First-principles data

formula	case	method	ionization potential [eV]
gallium monosulfide (GaS)	2D form, same cell size and shape as GaSe	PBEsol	6.02